LiGdO2 (space group Pnma) was studied in r²SCAN, where its electron m* (∥ b) equals 0.86 mₑ, its electron effective mass along [001] equals 1.9 mₑ and its electron m* (∥ a) equals 9.9 mₑ. Within r²SCAN, CoScC (space group No. 12) is found to have a scandium 3d occupation number per atom of 1.9, a scandium 3d band centre (filled states only, Fermi level at zero) of -2.45 eV, a cobalt 3d occupation number per atom of 7.8, a cobalt 3d band centre (filled states only, Fermi level at zero) of -2.29 eV, a carbon 2p occupation number per atom of 3.4 and a carbon 2p band centre (filled states only, Fermi level at zero) of -4.40 eV. La8SiAs3Te4 (space group R-3m) was studied in r²SCAN+rVV10, where its arsenic 4s band centre (filled states only, Fermi level at zero) equals -10.52 eV, its arsenic 4p occupation number per atom equals 3.8, its arsenic 4p band centre (filled states only, Fermi level at zero) equals -2.53 eV, its tellurium 5s occupation number per atom equals 1.6, its tellurium 5s band centre (filled states only, Fermi level at zero) equals -11.86 eV and its tellurium 5p occupation number per atom equals 4.4. Y2Pd4ZnSn3 (space group P-4m2) was studied in r²SCAN, where its calculated band gap equals 0.00 eV. Within HSE06, GaGeS3 (space group No. 12) is found to have a calculated band gap of 2.19 eV. C14H12Br4 (space group No. 2) was studied in r²SCAN+rVV10, where its effective mass of electrons equals 1.10 mₑ. Within r²SCAN+rVV10, PaBa2Se2S2 (space group No. 139) is found to have an effective mass of electrons of 8.00 mₑ. Within r²SCAN, WSc2Si2 (space group No. 127) is found to have an avg. Bader charge (Sc) of 1.53 e, an avg. Bader charge (W) of -0.48 e and an avg. Bader charge (Si) of -1.29 e.